DFT results

Fe5Al3 (Cmmm), +1.5% uniaxial strain along [001], other dimensions held
functional: HISS
remark: doubtful: the cells may be in different spin or electronic states, so their differences needn't come from the stated change
magnetic moment: 1.52 μB per atom

Cs2GeCl2At2 (I4/mmm)
functional: hybrid DFT (HSE06)
theoretical band gap: 2.26 eV

TiCo7 (Fm-3m), under biaxial strain of -0.75% in the (001) plane
functional: DFT (PBEsol)
density of states within about 0.2 eV of the Fermi level: 1.235 states/eV per atom
spin polarisation near the Fermi level: -45.58 %
largest spin moment on one atom: 1.366 μB
magnetocrystalline anisotropy (positive for an easy axis): 0.011 meV/atom
magnetocrystalline anisotropy per volume (positive for an easy axis): 0.160 MJ/m³
orbital moment of the most magnetic element: 0.057 μB

Mg2ScNi9 (R-3m)
functional: PET-OMat-S (machine-learned potential)
bulk modulus: 143 GPa